{"compound": "normal Al-O bond in the near-interface region of Al2SiO5 on GaN(0001)", "system": "1.4 Å into the amorphous Al2SiO5 from interface 1, the Ga face, (0001), of GaN against Al2SiO5, total charge 0, reaction: among the atoms of Al-O + HF, a step that breaks O-H, O-Al, O-Al, Al-F, Al-O and Al-F and forms O-H, Al-O, Al-F and Al-O", "method": "HSE06 hybrid DFT", "remark": "one path at one site in one model; an end point may not be fully relaxed; the path dips below its end; not checked against measurements", "relative energy of the final state (zero: separated neutral site and HF gas molecule) [eV]": 0.89}
{"compound": "normal Si-O bond close to the Si(001)/HfSiO4 interface", "system": "0.1 Å into the Si from interface 1, the upper (001) face of Si against HfSiO4, total charge 0, reaction: Si-O + HF → Si-F + H-O", "method": "r2SCAN meta-GGA", "remark": "one path at one site in one model; the end is hardly a minimum; not checked against measurements", "relative energy of the final state (zero: separated neutral site and HF gas molecule) [eV]": 1.23}